With PBEsol, we obtain for Si: silicon with 3 Si added, in charge state +2, structure 0ae9ef an energy difference ΔE with respect to the starting configuration of 0.90 eV.